Calculations on Na2SrPbF6 in R3 with r²SCAN+SOC yield a valence-band spin splitting of 2 meV, an energy separation of the spin-split conduction bands of 19 meV and a conduction-band spin-splitting constant α of 0.22 eV Å.

With r2SCAN meta-GGA, we obtain for Y3NiZn2 in No. 62 an average atomic basin volume of yttrium from Bader analysis of 18.4 Å3, an average atomic basin volume of nickel from Bader analysis of 22.1 Å3 and an average atomic basin volume of zinc from Bader analysis of 28.2 Å3.

Calculations on C14H22Cl4N2NiO10 in No. 2 with r²SCAN+rVV10 yield a first-neighbor distance r(Ni–O) of 2.00 Å.

Calculations on CuCdCl4 in No. 15 with r²SCAN+U+rVV10 yield a first-neighbor distance r(Cu–Cl) of 2.29 Å and a first-neighbor distance r(Cd–Cl) of 2.56 Å.